Computed values

| crystal | symmetry | method | result |
|---|---|---|---|
| NaNS2O4F2 | P21/c | r2SCAN meta-GGA | shear modulus μ 5.6 GPa; E-modulus 14.7 GPa; Poisson ratio (ν) 0.31; crystal density 2.34 g cm⁻³; bulk modulus −V(∂P/∂V) 10.8 GPa; universal anisotropic index 2.5 |
| CsHg(SO₄)₂ | P3̄, No. 147 | r2SCAN meta-GGA | spontaneous magnetization 0.059 T; spin polarization at the Fermi level -100 % |